With HSE12s+SOC, we obtain for the (010) surface plane of Y3Ag2Si4 in C2/m (d_slab = 4.2 Å) (remark: doubtful: it includes the strain energy of another functional's geometry) an E_surf of 1.14 J/m2. Calculations on the (010) surface plane of AlBiS2 in P2/c (d_slab = 10.5 Å) with PET-OMat-S (machine-learned potential) yield an E_surf of 0.38 J/m2. With DFT-PBEsol, we obtain for the (010) surface plane of CsHSe in P21/m (d_slab = 11.1 Å) an E_surf of 0.14 J/m2. Calculations on the (110) surface plane of Nb8Ir in I4/mmm (d_slab = 13.7 Å) with DFT-r2SCAN yield an E_surf of 2.53 J/m2. With SevenNet-l3i5 (machine-learned potential), we obtain for the (010) surface of In2GaP2Sb in Cm (6.3 Å film) an E_surf of 0.48 J/m2. Calculations on the (10-10) surface of K2AgVCl6 in P-3m1 (11.9 Å film) with DFT-PBEsol yield an E_surf of 0.09 J/m2. With PET-OMat-S (machine-learned potential), we obtain for the (11-20) surface plane of Pd2NiGe4 in R-3m (d_slab = 7.7 Å) an E_surf of 0.81 J/m2. With optB88-vdW, we obtain for the (11-20) surface plane of BaPtZn in P63/mmc (d_slab = 8.8 Å) (remark: doubtful: it includes the strain energy of another functional's geometry) an E_surf of 1.05 J/m2. With DFT-HSE06, we obtain for the (010) surface plane of Rh6CuAl5 in Cmmm (d_slab = 12.6 Å) (remark: doubtful: it includes the strain energy of another functional's geometry) an E_surf of 2.36 J/m2. With r2SCAN+rVV10, we obtain for the (001) surface plane of BeTlBr3 in C2/m (d_slab = 5.4 Å) an E_surf of 0.13 J/m2. With DFT-r2SCAN, we obtain for the (110) surface plane of Cu8As in I4/mmm (d_slab = 10.8 Å) an E_surf of 1.77 J/m2. Calculations on the (010) surface of BaNiGe in Pnma (4.2 Å film) with DFT-r2SCAN yield an E_surf of 1.09 J/m2. Experimentally, ZrO2 (monoclinic, P21/c) has a mean surface energy of 3.4 J/m² (surface enthalpy, anhydrous surface, averaged over facets, calorimetry on nanoparticles). With DFT-PBEsol, we obtain for the (110) surface plane of ferroelectric orthorhombic ZrO2 (d_slab = 10.9 Å) an E_surf of 1.53 J/m2. With DFT-PBEsol, we obtain for the (11-20) surface plane of Hf2ZnN in R-3m (d_slab = 6.4 Å) an E_surf of 2.20 J/m2. Calculations on the (001) surface plane of TiVO4 in Pmma (d_slab = 9.4 Å) with DFT-r2SCAN yield an E_surf of 1.58 J/m2. With r2SCAN+rVV10, we obtain for the (110) surface plane of ScZr2Co in Pnma (d_slab = 7.6 Å) (remark: doubtful: it includes the strain energy of another functional's geometry) an E_surf of 1.92 J/m2.